Computed values

Within HSE06, ordered Ga0.2Al0.8N (Immm) (at 9 GPa) is found to have a calculated energy gap of 4.8 eV.
Zn4SSeTe2 (Cm) (-1.5% uniaxial strain along [010]) was studied in N12, where its mean atomic volume equals 24 Å^3/atom.
Within TASK, ZnZrO3 (R-3) (remark: doubtful) is found to have a hole eff. mass (directional harmonic avg.) of 1.708 m₀.
Within MACE-MPA-0 (machine-learned potential), MnWO4 (P-1) (on the lattice of CuWO4) is found to have a lowest optical-branch frequency at the BZ center (negative for an imaginary mode) of 93.23 cm⁻¹.